DFT results

zincblende GaP, Ga_P defect, charge 0, spin 1, about C3v symmetry, nucleus: P with 4 Ga at 2.36 to 2.37 Å, 3.86 Å from the atom with the most spin, mean of 6 alike / PBEsol on HSE06 geometries (remark: the ground state is unsure; the isotropic part lacks core polarization; in a test radical the isotropic part was over 25% off the all-electron value) / ³¹P isotropic hyperfine interaction a_iso: 30.4 MHz / ³¹P anisotropic hyperfine coupling constant b (A∥ = a + 2b): 11.5 MHz
zinc-blende InP (space group F-43m), O on P's site next to interstitial H, charge +1, spin 1/2, about C3v symmetry, nucleus: P with 4 In at 2.55 to 2.56 Å, 8.11 Å from the atom with the most spin, mean of 3 alike / HSE (remark: this charge is never the stable one; the isotropic part lacks core polarization) / ³¹P isotropic hyperfine interaction a_iso: 29.2 MHz / ³¹P anisotropic hyperfine coupling constant b (A∥ = a + 2b): 4.53 MHz